| Formula | Case | Method | Remark | Mean length of the bonds involved in the stretch [Å] | Bond-projected interatomic force constant in Cartesian coordinates [eV/Å²] |
|---|---|---|---|---|---|
| α-cristobalite SiO2(101) with 4.9 single silanols per nm² | band of the O-H stretch of OH bonded to Si (one mode per cell) at the reacting site after the step Sn-O-H* + HfCl4 → Sn-O-HfCl3* + HCl (earlier: SnCl4 binds at O-H and loses Cl as HCl, then H2O replaces the grafted group's Cl with OH, releasing HCl (three times)), 1.6 nm² cell | r²SCAN+rVV10 | the product may have lower forms | 0.962 | 49.9 |